Calculated properties

r2SCAN gives Ca_i× in CaMg2PAs (P3m1) (30-atom cell) (remark: doubtful: the moment doesn't fit the electron count, so bands are partly filled on this k-mesh) a net magnetic moment of the simulation cell (spin only) of 0.669 μ_B and a maximum spin magnetic moment on a single atom of 0.042 μ_B.
r2SCAN+D3(BJ) predicts that K_Ba in Ba2OsInO6 (Fm-3m) (1 in 6) (remark: not the ground state) has a net magnetic moment of the simulation cell (spin only) of 8 μ_B and a maximum spin magnetic moment on a single atom of 1.488 μ_B.
r2SCAN+D3(BJ)-ATM predicts that Ti_Ag in chalcopyrite AgGaS2 (I-42d) (1 in 8) (remark: doubtful: the moment doesn't fit the electron count, so bands are partly filled on this k-mesh) has a net magnetic moment of the simulation cell (spin only) of 2.338 μ_B and a maximum spin magnetic moment on a single atom of 1.565 μ_B.
HSE06 gives Mg_Mn (6-fold site) in Cr3Mn3Te8 (R-3m) (1 in 6) a net magnetic moment of the simulation cell (spin only) of 41 μ_B and a maximum spin magnetic moment on a single atom of 4.538 μ_B.
PBEsol gives Ta substituting for Ti in karrooite (MgTi2O5) (Cmcm) (1 in 12) (remark: doubtful) a net magnetic moment of the simulation cell (spin only) of 0.482 μ_B and a maximum spin magnetic moment on a single atom of 0.040 μ_B.
PBEsol predicts that Vac_La× (site 2 of 3) in La3Y2LuO9 (P3m1) (30-atom cell) (remark: doubtful: the moment doesn't fit the electron count, so bands are partly filled on this k-mesh) has a net magnetic moment of the simulation cell (spin only) of 2.886 μ_B and a maximum spin magnetic moment on a single atom of 0.317 μ_B.
PBEsol+D3(BJ) predicts that P_O (site 3 of 3) in Ba3La4O9 (R3) (1 in 18) has a net magnetic moment of the simulation cell (spin only) of 1 μ_B and a maximum spin magnetic moment on a single atom of 0.714 μ_B.
r2SCAN gives Ge_Sb (site 2 of 2) in ordered AlP0.5Sb0.5 (R3m) (1 in 8) (remark: doubtful: the moment doesn't fit the electron count, so bands are partly filled on this k-mesh) a net magnetic moment of the simulation cell (spin only) of 0.556 μ_B and a maximum spin magnetic moment on a single atom of 0.068 μ_B.
r2SCAN predicts that Mo_Cu in chalcopyrite CuAlTe2 (1 in 8) (remark: doubtful: a missing or small moment may come from starting with too little spin, or none) has a net magnetic moment of the simulation cell (spin only) of 1.002 μ_B and a maximum spin magnetic moment on a single atom of 0.664 μ_B.
r2SCAN gives Vac_Al× (site 3 of 4) in In2Al4N3P3 (P3m1) (48-atom cell) (remark: doubtful) a net magnetic moment of the simulation cell (spin only) of 0.333 μ_B and a maximum spin magnetic moment on a single atom of 0.038 μ_B.
r2SCAN+rVV10 gives Cu_Fe (next to 8 Fe) in D03 Fe3Ga (1 in 24) (remark: doubtful) a net magnetic moment of the simulation cell (spin only) of 58.32 μ_B.
HSEsol gives Sb_Ga× (site 2 of 3) in ordered In0.4Ga0.6As0.2Sb0.8 (Cm) (30-atom cell) (remark: doubtful) a net magnetic moment of the simulation cell (spin only) of 0.500 μ_B and a maximum spin magnetic moment on a single atom of 0.041 μ_B.
r2SCAN predicts that Vac_B× (3-fold site) in CaB2O4 (P1) (28-atom cell) has a net magnetic moment of the simulation cell (spin only) of 1 μ_B and a maximum spin magnetic moment on a single atom of 0.716 μ_B.
LDA predicts that Vac_Br× in KNaTeBr6 (P312) (27-atom cell) has a net magnetic moment of the simulation cell (spin only) of 1 μ_B and a maximum spin magnetic moment on a single atom of 0.512 μ_B.
MS-B86bl gives Fe_Al (next to 4 P) in In3Al2NP4 (Cm) (1 in 6) (remark: doubtful: the moment doesn't fit the electron count, so bands are partly filled on this k-mesh) a net magnetic moment of the simulation cell (spin only) of 4.876 μ_B and a maximum spin magnetic moment on a single atom of 3.536 μ_B.
r2SCAN predicts that a neutral Ti-on-In antisite in Ti3Au2In (P4/mmm) (24-atom cell) (remark: doubtful) has a net magnetic moment of the simulation cell (spin only) of 15.09 μ_B.
vdW-DF gives Li substituting for Sn in 4H-SnS2 (P63mc) (1 in 8) a net magnetic moment of the simulation cell (spin only) of 2.955 μ_B and a maximum spin magnetic moment on a single atom of 0.433 μ_B.
optB88-vdW predicts that Sr_Ta (site 1 of 2) in BiTaO4 (P-1) (1 in 4) has a net magnetic moment of the simulation cell (spin only) of 0.999 μ_B and a maximum spin magnetic moment on a single atom of 0.179 μ_B.
v2-sregTM gives Ni_Li in a sheet of LiH2N (8.33% Ni) a net magnetic moment of the simulation cell (spin only) of 1 μ_B and a maximum spin magnetic moment on a single atom of 0.949 μ_B.
r2SCAN predicts that Ba_La in LaScGeO5 (C2/c) (1 in 4) has a net magnetic moment of the simulation cell (spin only) of 1 μ_B and a maximum spin magnetic moment on a single atom of 0.751 μ_B.
vdW-DF2 gives a neutral P interstitial in AlPS4 (C2/m) (48-atom cell) a net magnetic moment of the simulation cell (spin only) of 1.002 μ_B.
PBEsol+SOC predicts that Co_Mg in MgSiO3 post-perovskite (1 in 6) has a net magnetic moment of the simulation cell (spin only) of 2.995 μ_B, a maximum spin magnetic moment on a single atom of 2.518 μ_B and a maximum magnitude of the site-projected orbital moment of 0.186 μ_B.
BEEF-vdW gives Cu_Ni in gamma-Ni2SiO4 (1 in 8) a net magnetic moment of the simulation cell (spin only) of 14.98 μ_B and a maximum spin magnetic moment on a single atom of 1.587 μ_B.
AK13 predicts that Vac_Al× in Sc3InAl2N6 (P-3m1) (48-atom cell) (remark: doubtful: the moment doesn't fit the electron count, so bands are partly filled on this k-mesh) has a net magnetic moment of the simulation cell (spin only) of 2.486 μ_B and a maximum spin magnetic moment on a single atom of 0.285 μ_B.
PBEsol gives Zn_Sn in pyrite-type SnO2 (Pa-3) (1 in 16) a net magnetic moment of the simulation cell (spin only) of 2 μ_B and a maximum spin magnetic moment on a single atom of 0.163 μ_B.
r2SCAN predicts that a neutral Pd vacancy (site 4 of 5) in MnPd14Ga (P4/mmm) (32-atom cell) (remark: doubtful) has a net magnetic moment of the simulation cell (spin only) of 12.88 μ_B.
r2SCAN+rVV10 gives Vac_Zn× in ZnTe (R-3m) (28-atom cell) (remark: doubtful: the moment doesn't fit the electron count, so bands are partly filled on this k-mesh) a net magnetic moment of the simulation cell (spin only) of 0.743 μ_B and a maximum spin magnetic moment on a single atom of 0.073 μ_B.
PBEsol predicts that substitutional zinc on the boron site in thallium(I) orthoborate (P63/m, No. 176) (site fraction 1/4) (remark: doubtful: the moment doesn't fit the electron count, so bands are partly filled on this k-mesh) has a net magnetic moment of the simulation cell (spin only) of 0.539 μ_B and a maximum spin magnetic moment on a single atom of 0.032 μ_B.
WC predicts that Cl_S (next to 4 Zn) in MgZn2S3 (P31m) (1 in 18) (remark: doubtful) has a net magnetic moment of the simulation cell (spin only) of 0.474 μ_B and a maximum spin magnetic moment on a single atom of 0.044 μ_B.
PBEsol predicts that Va_V× in BaV2O6 (C2/m) (27-atom cell) has a net magnetic moment of the simulation cell (spin only) of 1 μ_B and a maximum spin magnetic moment on a single atom of 0.627 μ_B.
r2SCAN predicts that N substituting for O (site 3 of 3) in SiO2 (Ama2) (1 in 24) has a net magnetic moment of the simulation cell (spin only) of 1 μ_B and a maximum spin magnetic moment on a single atom of 0.612 μ_B.
PBEsol+D3 predicts that Vac_Ba× (site 3 of 3) in Ba4Bi2O (P21/m) (28-atom cell) has a net magnetic moment of the simulation cell (spin only) of 0.001 μ_B and a maximum spin magnetic moment on a single atom of 0.000 μ_B.